DFT results

AgHfTi2Se6 (space group P-31m) by DFT (r2SCAN) → density 6.21 g/cm³, energy above competing phases 33 meV/atom, cohesive energy 4.59 eV/atom, states at Fermi level 0.41 per eV per atom
Cu2SiSe2S (space group Cc) by DFT (r2SCAN) → density 4.92 g/cm³, energy above competing phases 38 meV/atom, cohesive energy 3.81 eV/atom
GdGe26Si26P (space group R3m) by DFT (r2SCAN) → density 3.99 g/cm³, energy above competing phases 97 meV/atom, cohesive energy 4.22 eV/atom
aluminum monobromide (AlBr) (space group F-43m) by DFT (r2SCAN) → density 2.02 g/cm³, energy above competing phases 929 meV/atom, cohesive energy 2.37 eV/atom
Co2MnSn (space group Fm-3m) by DFT (r2SCAN) → density 9.19 g/cm³, cohesive energy 4.12 eV/atom, states at Fermi level 0.38 per eV per atom
scandium(III) telluride (Sc2Te3) (space group C2/m) by r²SCAN+rVV10 → density 5.28 g/cm³, energy above competing phases 44 meV/atom, cohesive energy 4.59 eV/atom [observed: Sc2Te3 (Sc2Te3 type, rhombohedral, R-3m): density = 5.26 g/cm³ (298 K); Sc2Te3 (phase not stated): cohesive energy = 4.38 eV per atom (heats of formation)]
Ni4TlPb4Bi8 (space group Pm) by DFT (r2SCAN) → density 10.00 g/cm³, energy above competing phases 22 meV/atom, cohesive energy 2.96 eV/atom, states at Fermi level 0.36 per eV per atom
TaOBr3 (space group C2/m) by r²SCAN+rVV10 → density 5.62 g/cm³, energy above competing phases -8 meV/atom, cohesive energy 4.78 eV/atom
Bi2VO5 (space group I4mm) by DFT (r2SCAN) → density 8.07 g/cm³, energy above competing phases 91 meV/atom, cohesive energy 4.68 eV/atom
Ti3O4 (space group I4/mmm) by DFT (r2SCAN) → density 4.97 g/cm³, energy above competing phases 40 meV/atom, cohesive energy 6.65 eV/atom, states at Fermi level 0.30 per eV per atom
Y3Bi5O12 (space group Fmm2) by DFT (r2SCAN) → density 7.49 g/cm³, cohesive energy 5.11 eV/atom
La2RuRhGe2 (space group P-4m2) by DFT (r2SCAN) → density 7.87 g/cm³, energy above competing phases 14 meV/atom, cohesive energy 5.42 eV/atom, states at Fermi level 0.53 per eV per atom
V5MoNi2 (space group P-4m2) by DFT (r2SCAN) → density 7.59 g/cm³, cohesive energy 4.92 eV/atom, states at Fermi level 1.245 per eV per atom
Pd2Cu9Zn5Sb2 (space group P4mm) by DFT (r2SCAN) → density 8.91 g/cm³, energy above competing phases 40 meV/atom, cohesive energy 3.23 eV/atom, states at Fermi level 0.31 per eV per atom
Sn5O6 (space group C2/c) by DFT (r2SCAN) → density 5.80 g/cm³, energy above competing phases 46 meV/atom, cohesive energy 4.51 eV/atom
Bi4Nb10WTcO36 (space group P-1) by r²SCANh → density 6.57 g/cm³, energy above competing phases 26 meV/atom
Heusler ScPd2Sn (space group Fm-3m) by DFT (r2SCAN) → density 8.94 g/cm³, cohesive energy 4.76 eV/atom, states at Fermi level 0.424 per eV per atom
Tm8C3S6 (space group P-31m) by DFT (r2SCAN) → density 7.91 g/cm³, energy above competing phases 20 meV/atom
SrDy3Si4 (space group Pmmn) by r²SCAN+rVV10 → density 6.30 g/cm³, energy above competing phases 28 meV/atom, states at Fermi level 0.44 per eV per atom
MgZnGaSbN4 (space group Pc) by r²SCAN+rVV10 → density 5.57 g/cm³, energy above competing phases 2 meV/atom, cohesive energy 3.99 eV/atom
PbAu8In7Se16 (space group P1) by HSEsol → density 7.06 g/cm³, energy above competing phases 29 meV/atom
Ru2AlSi2 (space group P-3m1) by DFT (r2SCAN) → density 6.63 g/cm³, energy above competing phases 267 meV/atom, cohesive energy 5.54 eV/atom, states at Fermi level 0.56 per eV per atom
Ta3V4Sn3C5 (space group R3m) by DFT (r2SCAN) → density 9.67 g/cm³, energy above competing phases 116 meV/atom, cohesive energy 6.45 eV/atom, states at Fermi level 0.43 per eV per atom
Ta3WSiB4 (space group Pmmn) by DFT (r2SCAN) → density 13.22 g/cm³, energy above competing phases 74 meV/atom, cohesive energy 7.45 eV/atom, states at Fermi level 0.21 per eV per atom
CaAl3 (space group P63/mmc) by DFT (r2SCAN) → density 2.39 g/cm³, cohesive energy 3.41 eV/atom, states at Fermi level 0.496 per eV per atom
1T-titanium disulfide by optB86b-vdW → density 3.29 g/cm³, energy above competing phases -17 meV/atom [observed: density = 3.28 g/cm³]
Heusler ScCu2Ga by DFT (r2SCAN) → density 6.97 g/cm³, energy above competing phases 21 meV/atom, cohesive energy 4.06 eV/atom, states at Fermi level 0.32 per eV per atom
BaCo10As6 (space group Pnma) by DFT (r2SCAN) → density 7.83 g/cm³, energy above competing phases 60 meV/atom, cohesive energy 4.14 eV/atom, states at Fermi level 0.46 per eV per atom
LiZnBeAlS4 (space group P21) by DFT (r2SCAN) → density 2.71 g/cm³, cohesive energy 4.03 eV/atom
Ir4Cu2Ga9 (space group R3) by DFT (r2SCAN) → density 10.79 g/cm³, energy above competing phases 36 meV/atom, cohesive energy 4.50 eV/atom, states at Fermi level 0.29 per eV per atom
Li2NiO3 (space group Fddd) by r²SCAN+U → density 4.25 g/cm³, energy above competing phases -43 meV/atom
Na3VSe4 (space group I-42m) by r²SCAN+rVV10 → density 3.01 g/cm³, cohesive energy 3.39 eV/atom